Hg2VO3 (space group C2/m), carriers: holes by HSE06 with spin-orbit coupling where it matters, at 300 K => m*_DOS,h (HSE06) 1.54 m₀
GeS2 (germanium disulphide) (space group P4_2/nmc) by HSE06 with spin-orbit coupling where it matters, at 300 K => m*_DOS,h (HSE06) 6.57 m₀